First-principles data

We ran r2SCAN+rVV10 on an N atom (in C8H26N4Sn; bonded to H, 2 C and Sn; donating an H bond to O; N-C 1.47 Å, N-Sn 2.44 Å) of reacted Sn(NMe2)4 (turned into C8H26N4Sn (with H2 from the slab, on Ge)) on Si0.5Ge0.5(100) with all dimers as OH–Si–Ge–H, alternating in orientation along the row (coverage 0.82 × 10¹⁴ cm⁻²) (remark: one random arrangement of the alloy; other products may be lower) and found that its N-H bond distance is 1.02 angstrom, its H···acceptor distance of the hydrogen bond donated to O is 2.18 angstrom and its height above the topmost non-hydrogen atom of the adsorbate-free surface is 1.2 angstrom.